Computed values

## Cd3Hg3S3TeSe2 [P31m], (10-10) surface, 19.3 Å film
DFT (PBEsol) results
mean distance to the closest neighbouring atom: 2.555 Å
separation of the film's two opposite outermost atomic planes: 17.78 Å
closest atom–atom distance: 2.445 Å

## NbSi2Ti [Immm], (010) facet, 4.5 Å film
DFT (PBEsol) results
mean distance to the closest neighbouring atom: 2.573 Å
separation of the film's two opposite outermost atomic planes: 2.106 Å
closest atom–atom distance: 2.566 Å

## MoPb2 [P6422], (0001) facet, 5.0 Å film
DFT (PBEsol) results
mean distance to the closest neighbouring atom: 2.767 Å
separation of the film's two opposite outermost atomic planes: 2.934 Å
closest atom–atom distance: 2.132 Å

## AgMg2Sn2 [I41/amd], (001) facet, 5.2 Å film
DFT (PBEsol) results
mean distance to the closest neighbouring atom: 2.803 Å
separation of the film's two opposite outermost atomic planes: 3.161 Å
closest atom–atom distance: 2.785 Å

## ordered Hf0.5Zr0.5RuSb [R3m], (11-20) facet, 6.6 Å film
DFT (PBEsol) results
remark: doubtful: the cell's symmetry or starting geometry may have kept it from a lower structure
mean distance to the closest neighbouring atom: 2.608 Å
separation of the film's two opposite outermost atomic planes: 4.574 Å
closest atom–atom distance: 2.560 Å

## Ni, (001) facet, 10.4 Å film
DFT (PBEsol) results
mean distance to the closest neighbouring atom: 2.419 Å
separation of the film's two opposite outermost atomic planes: 8.554 Å
closest atom–atom distance: 2.404 Å

## TaN, (11-20) film, about 7 Å thick, with V for the outermost Ta
DFT (LDA) results
mean distance to the closest neighbouring atom: 2.061 Å
vertical distance between the top and bottom atoms: 5.354 Å
first-neighbor distance from a substitutional site to the film's host atoms: 1.933 Å

## Bi2Te2S [R-3m], sheet, 3 layers
PBE+D3(BJ) results
mean distance to the closest neighbouring atom: 3.006 Å
vertical distance between the top and bottom atoms: 26.62 Å
average interlayer distance d: 9.793 Å